Simulation summary

formula; case; functional; remark; formation energy at the electrode's Fermi level (against F2 molecules and O2 molecules) [eV]
F substituting for O in a stack of amorphous HfO2 sandwiched between TiN(001) electrodes, with 5.2 nm⁻² of excess O; site coordinated to 1 Hf and 1 Ti, 1.9 Å from the electrode's surface plane at interface 1, 8.6×10¹³ cm⁻²; r2SCAN; "one site in one model; not checked against measurements"; -1.05